The (112̄0) facet of Cu₂Hf (P6/mmm) (thickness t = 12.7 Å) was studied in DFT-LDA (remark: doubtful: it includes the strain energy of another functional's geometry), where its surface energy σ equals 2.30 J m-2. Within r2SCAN meta-GGA, NiPdPtSi₂ (Pmc2₁) is found to have a density of states N(E) averaged over approximately E_F ± 0.4 eV of 0.172 states/eV per atom, an arithmetic mean of the Voigt and Reuss shear moduli of 41.04 GPa, an isotropic Young's modulus in the Voigt–Reuss–Hill (VRH) scheme of 114.8 GPa, a formation energy referenced to the P4/mbm phases of PdNi₂Si₂ and PdPt₂Si₂ of 21.16 meV atom⁻¹, a VRH Poisson's ratio of 0.398 and a polycrystalline longitudinal sound velocity of 4.816 km s⁻¹. Ta-site W (next to 5 Si, 2 Ta and 8 V) in NbSi₆Ta₃V₆ (Amm2) (1 in every 6 substituted) was studied in r2SCAN+SOC, where its density of states N(E) averaged over approximately E_F ± 0.4 eV equals 0.650 states/eV per atom. AsBeMgP₃Si₂ (P1) was studied in r2SCAN meta-GGA, where its calculated band gap equals 1.47 eV. Within HSE06 hybrid DFT, Zn-site Se in ilmenite-type zinc metatitanate (R3̄) (1 in every 8 substituted) (remark: doubtful: it includes the strain energy of another functional's geometry) is found to have a ΔE_sub of 5.16 eV. Within HSE06 hybrid DFT, GeHfTi (I4/mmm) (remark: doubtful: it includes the strain energy of another functional's geometry) is found to have a formation energy of -0.72 eV/atom. Within PET-OMAD-S (machine-learned potential), a neutral Sc antisite on the Pd site (site 3 of 5) in AgPd₁₄Sc (P4/mmm) (32-atom supercell, referenced to the pure elements) is found to have an energy of formation of -3.32 eV. Within r2SCAN meta-GGA, BaGeSn₂ (I4̄2m) is found to have an incompressibility of 39 GPa. A neutral O monovacancy (site 4 of 4) in F₂MgMn₂O₈P₂ (P1̄) (30-atom supercell) was studied in PBEsol+DMFT, where its max. long-lived d moment (PM state) equals 4.554 μ_B and its maximum equal-time d-shell moment equals 4.606 μ_B. FrI₂K (R3̄m) was studied in HISS+SOC, where its calculated minimum direct band gap equals 4.552 eV. Within rVV10, an atomically thin sheet of Cu₂MoSe₄ (I4̄2m) (4 monolayers) is found to have a hole conductivity effective mass (directional harmonic mean) of 0.992 m_0. When TiCo2Ge (Fm-3m) is measured, the saturation moment per atom is 0.485 μB (L2_1). TiCo2Ge (Fm-3m) was studied in DFT-LDA, where its magnetization M equals 0.39 μ_B/atom.